r2SCAN run on Zr-Mn-Ni compound Zr2MnNi2 (Immm) finished: electronic DOS at the Fermi energy = 0.87 per eV per atom
r2SCAN run on calcium palladium gallium silicide CaPdGa2Si (Cmcm) finished: electronic DOS at the Fermi energy = 0.30 per eV per atom